First-principles data

According to DFT-r2SCAN, BiCd2SbO6 in P21 has a G of 45 GPa and an E of 120 GPa. At the r2SCAN+rVV10 level, monoclinic C1 Cl1 La1 N2 in P21/m shows a G of 41 GPa and an E of 106 GPa.